hybrid DFT (HSE06) run on rutile (titanium dioxide), Mg-Mg pair (Mg(Ti)–Mg(Ti)), charge -1, spin 1/2, about C1 symmetry, nucleus: Ti with 6 O at 1.80 to 2.16 Å, 2.16 Å from the atom with the most spin (remark: this charge is never the stable one) finished: net d spin on the atom (in its PAW sphere) = -0.006 electrons